First-principles data

* the reaction SiBr4* → SiBr3* + Br* on Si-terminated Mo3Si(110): harmonic transition-state theory on rev-vdW-DF2 (remark: this method missed its lab check on barriers; DFT didn't follow the whole path) log10 of the forward rate constant in s⁻¹ (200 °C) 11.7, log10 of the forward rate constant in s⁻¹ (300 °C) 11.9, log10 of the forward rate constant in s⁻¹ (400 °C) 12.0, log10 of the backward rate constant in s⁻¹ (300 °C, per site at unit coverages) -2.7, log10 of the reaction probability per collision from the gas (300 °C) -0.1
* H* + TaHBr4* → H2* + TaBr4* on Al-terminated Al3Ta(110): harmonic transition-state theory on rev-vdW-DF2 (remark: this method missed its lab check on barriers) log10 of the forward rate constant in s⁻¹ (200 °C, per site at unit coverages) 1.6, log10 of the forward rate constant in s⁻¹ (300 °C, per site at unit coverages) 3.7, log10 of the forward rate constant in s⁻¹ (400 °C, per site at unit coverages) 5.1, log10 of the backward rate constant in s⁻¹ (300 °C, per site at unit coverages) -0.9
* loss of one N(CH3)2 ligand from Al(N(CH3)2)3Cl* to form Al(N(CH3)2)2Cl* + N(CH3)2* on the aluminum/scandium-terminated Al3Sc(111) facet: harmonic transition-state theory on RPBE//rev-vdW-DF2 log10 of the forward rate constant in s⁻¹ (200 °C) 6.9, log10 of the forward rate constant in s⁻¹ (300 °C) 8.0, log10 of the forward rate constant in s⁻¹ (400 °C) 8.9, log10 of the backward rate constant in s⁻¹ (300 °C, per site at unit coverages) 3.2
* reaction Ti(CH3CH(CH3)O)4* → Ti(CH3CH(CH3)O)3* + CH3CH(CH3)O* on Al-terminated γ-TiAl(110): harmonic transition-state theory on r²SCAN+rVV10//rev-vdW-DF2 (remark: the same calculation in rev-vdW-DF2 missed its lab check on barriers; the slab's lower magnetic state isn't used) log10 of the forward rate constant in s⁻¹ (200 °C) 3.7, log10 of the forward rate constant in s⁻¹ (300 °C) 5.4, log10 of the forward rate constant in s⁻¹ (400 °C) 6.7, log10 of the backward rate constant in s⁻¹ (300 °C, per site at unit coverages) 5.1, log10 of the reaction probability per collision from the gas (300 °C) 0.0
* the reaction RhCp(CO)2* → Rh(CO)2* + (Cp)* on Rh(111) precovered with 1.3 (Cp) per nm², 1.57 nm² cell: harmonic transition-state theory on RPBE//rev-vdW-DF2 (remark: it may split as it lands; DFT didn't follow the whole path; may be too fast, as any rise to the separated fragments isn't counted) log10 of the forward rate constant in s⁻¹ (200 °C) 4.2, log10 of the forward rate constant in s⁻¹ (300 °C) 5.7, log10 of the forward rate constant in s⁻¹ (400 °C) 6.7
* CH3CH(C)NCHCNC* → CH3CH(C)NCHC* + CN* on Ni(111): harmonic transition-state theory on optB88-vdW//rev-vdW-DF2 (remark: the same calculation in rev-vdW-DF2 missed its lab check on barriers) log10 of the forward rate constant in s⁻¹ (200 °C) 7.1, log10 of the forward rate constant in s⁻¹ (300 °C) 8.2, log10 of the forward rate constant in s⁻¹ (400 °C) 9.0, log10 of the backward rate constant in s⁻¹ (300 °C, per site at unit coverages) 4.9
* reaction Ti(N(CH3)2)Cl2* → Ti(N(CH3)2)Cl* + Cl* on Si-terminated C54-TiSi2(111): harmonic transition-state theory on r²SCAN+rVV10//rev-vdW-DF2 (remark: the same calculation in rev-vdW-DF2 missed its lab check on barriers) log10 of the forward rate constant in s⁻¹ (200 °C) 7.0, log10 of the forward rate constant in s⁻¹ (300 °C) 7.9, log10 of the forward rate constant in s⁻¹ (400 °C) 8.5, log10 of the backward rate constant in s⁻¹ (300 °C, per site at unit coverages) 10.5
* dissociation of adsorbed SiF2I2 into adsorbed SiF2I and an adsorbed I atom on Ni-terminated δ-Ni2Si(100) (axes b < a < c): harmonic transition-state theory on rev-vdW-DF2 (remark: this method missed its lab check on barriers) log10 of the forward rate constant in s⁻¹ (200 °C) 9.8, log10 of the forward rate constant in s⁻¹ (300 °C) 10.3, log10 of the forward rate constant in s⁻¹ (400 °C) 10.6, log10 of the reaction probability per collision from the gas (300 °C) 0.0
* Ti(NH3)F*-to-Ti(NH2)(HF)* step over the N/Ti-terminated TiN(100) facet: harmonic transition-state theory on RPBE//rev-vdW-DF2 (remark: only an estimate, as no saddle converged; a reactant or product has no intact minimum) log10 of the forward rate constant in s⁻¹ (200 °C) -3.4, log10 of the forward rate constant in s⁻¹ (300 °C) -0.4, log10 of the forward rate constant in s⁻¹ (400 °C) 1.7
* Ta(N(CH3)2)(NH2)* dissociation to Ta(NH2)* + N(CH3)2* on ε-TaN(10-11) (N-terminated): harmonic transition-state theory on optB88-vdW//rev-vdW-DF2 (remark: the same calculation in rev-vdW-DF2 missed its lab check on barriers) log10 of the forward rate constant in s⁻¹ (200 °C) 1.3, log10 of the forward rate constant in s⁻¹ (300 °C) 3.4, log10 of the forward rate constant in s⁻¹ (400 °C) 4.8, log10 of the backward rate constant in s⁻¹ (300 °C, per site at unit coverages) 4.6
* reaction PhMe* + O* → cyclo[C(CH2)CHCHCHCHCH]* + OH* on Mo(110): harmonic transition-state theory on optB88-vdW//rev-vdW-DF2 (remark: the same calculation in rev-vdW-DF2 missed its lab check on barriers) log10 of the forward rate constant in s⁻¹ (200 °C, per site at unit coverages) 0.3, log10 of the forward rate constant in s⁻¹ (300 °C, per site at unit coverages) 2.4, log10 of the forward rate constant in s⁻¹ (400 °C, per site at unit coverages) 3.9, log10 of the backward rate constant in s⁻¹ (300 °C, per site at unit coverages) 6.4
* the reaction CH2C* + O* → CHC* + OH* on Cu(111): harmonic transition-state theory on optB88-vdW//rev-vdW-DF2 (remark: the same calculation in rev-vdW-DF2 missed its lab check on barriers) log10 of the forward rate constant in s⁻¹ (200 °C, per site at unit coverages) 5.8, log10 of the forward rate constant in s⁻¹ (300 °C, per site at unit coverages) 7.0, log10 of the forward rate constant in s⁻¹ (400 °C, per site at unit coverages) 7.9, log10 of the backward rate constant in s⁻¹ (300 °C, per site at unit coverages) 5.4